DFT results

[DFT-r2SCAN] In2Se, film, in (001) orientation,, around 9 angstroms thick, outermost indium swapped out for silver: work function = 4.72 eV
[PET-OMAD-S (machine-learned potential)] SrCaSi4 (P-3m1, No. 164), Cd_{Ca} center, site fraction 1/4: substitution energy = 2.26 eV
[DFT-PBEsol] SrAg2GaSn (Imm2, No. 44), V_{Sr} (q = 0) center, 25-atom supercell: density of states within about 0.4 eV of the Fermi level = 0.422 states/eV per atom
[DFT-HSE06] Y3Co (Pnma, No. 62) (remark: doubtful: it includes the strain energy of another functional's geometry): formation energy = 0.01 eV/atom
[DFT-r2SCAN] (001)-oriented LaAlGe2 surface (Cmcm, No. 63), d_slab = 9.4 Å: work function = 3.61 eV
[PET-OMAD-S+D3(BJ) (machine-learned potential)] AlGa3TeS2Se (Cm, No. 8): shear modulus (Hill average) = 14.79 GPa, Young's modulus (Hill average) = 38.75 GPa, highest zone-centre vibration of the computed cell = 416.0 cm⁻¹, energy of mixing from AlGa3Te3Se and AlGa3S3Se in the P3m1 structure = 17.39 meV/atom, Poisson's ratio (Hill average) = 0.310
[DFT-r2SCAN] (010)-oriented MnPt6Zn5 surface (Cmmm, No. 65), d_slab = 6.0 Å (remark: not the ground state): surface energy = 1.72 J/m2
[DFT-r2SCAN] (110)-oriented MgSO4 surface (I4_1/amd, No. 141), d_slab = 11.6 Å: calculated smallest direct gap = 6.077 eV
[DFT-HSE06] Nb2CuAl3 (P63/mmc), (10-10) surface, 8.8 Å film (remark: doubtful: it includes the strain energy of another functional's geometry): surface energy = 2.31 J/m2
[DFT-HSE06] (001)-oriented Ca2GeS4 surface (Fddd, No. 70), d_slab = 11.3 Å: electron affinity = 3.50 eV
[DFT-r2SCAN] PrBi2O4I (P4/mmm, No. 123), Bi_{I} (q = 0) center, 32-atom supercell: density of states within about 0.4 eV of the Fermi level = 0.435 states/eV per atom, spin polarisation near the Fermi level = 77.84 %, net spin moment of the cell = 6.731 μB, largest spin moment on one atom = 1.746 μB
[DFT-r2SCAN] ZrTi5N6 (P4/mmm, No. 123), V_{N} (q = 0) center (site 2 of 4), 48-atom cell, chemical potentials of the pure elements: formation energy = 3.26 eV
[HSEsol] (100)-oriented Nb3WMo2 surface (Cmmm, No. 65), d_slab = 6.8 Å (remark: doubtful: the cells may differ in a second way, such as a distortion that only some of them made, so their differences needn't come from the stated change): work function = 4.78 eV
[DFT-HSE06] (010)-oriented Sc3SbSe2 surface (C2/c, No. 15), d_slab = 5.9 Å: density of states within about 0.2 eV of the Fermi level = 0.342 states/eV per atom
[DFT (LDA)] AuAg2In (I4/mmm) (remark: doubtful: it includes the strain energy of another functional's geometry): formation energy = -0.10 eV/atom
[DFT-HSE06] Ge6SSe3Te2 (P3m1, No. 156), V_{Ge} (q = 0) center (site 6 of 6), 36-atom supercell: calculated widest gap near the Fermi level = 0.812 eV, calculated gap between filled and empty levels = 0.000 eV
[SG4] Nb4InB2P (P-6m2): density of states within about 0.2 eV of the Fermi level = 0.241 states/eV per atom
[r2SCAN+rVV10] TaNi4P2 (P42/mnm): density of states within about 0.4 eV of the Fermi level = 0.615 states/eV per atom
[DFT-PBEsol] Pd4CuIn3 (P4/mmm, No. 123): volume = 16.1 Å³/atom
[DFT-PBEsol] NiV2O6 (Amm2, No. 38), Ti_{V} center (7-fold site), site fraction 1/8 (remark: doubtful: the moment doesn't fit the electron count, so bands are partly filled on this k-mesh): net spin moment of the cell = 6.566 μB, largest spin moment on one atom = 1.458 μB
[DFT-HSE06] NiAgAl2 (P4/mmm, No. 123), Co_{Ni} center, site fraction 1/8 (remark: doubtful): density of states within about 0.4 eV of the Fermi level = 0.230 states/eV per atom
[r2SCAN+SOC] ScHfZr2N (P2/m, No. 10), W_{Zr} center, site fraction 1/12: density of states within about 0.4 eV of the Fermi level = 0.840 states/eV per atom
[r2SCAN+SOC] Zr5Te6 (P-3m1, No. 164), Cl_{Te} center (site 1 of 3), site fraction 1/18: density of states within about 0.4 eV of the Fermi level = 0.563 states/eV per atom
[PET-OMat-S (machine-learned potential)] (110)-oriented Ti2ZnAl surface (P4/mmm, No. 123), d_slab = 3.9 Å: surface energy = 1.53 J/m2